Calculated properties

When the Si–As complex (Si_{Ga}–As_{Ga}) in GaAs (in the q = +1 charge state) is calculated with DFT (r2SCAN), the Bader charge of one As atom 1.4 Å from the defect center is -0.77 e, the Bader charge of one As atom 2.1 Å from the defect center is 0.21 e, the q_Bader(As) averaged over 2 atoms 3.1 Å from the defect center is -0.75 e, the q_Bader(As) averaged over 2 atoms 3.3 Å from the defect center is -0.53 e, the q_Bader(Ga) averaged over 2 atoms 3.5 Å from the defect center is 0.67 e and the Bader charge of one As atom 4.3 Å from the defect center is -0.76 e.
We ran DFT (r2SCAN) on cleavage through a sheet of As on Si sites in the (001) plane of MoSi2 (I4/mmm) (C11b structure, 2.44 As per nm² or 1 per 4 primitive cells of the plane, neutral cell, cut between atomic planes 1.33 Å apart, with Si outermost on both sides, with As in the crystal before cleaving) and found that its Bader charge on As is -0.51 e, its shortest As-Mo interatomic distance is 2.606 Å and its expansion perpendicular to the sheet is 0.02 Å.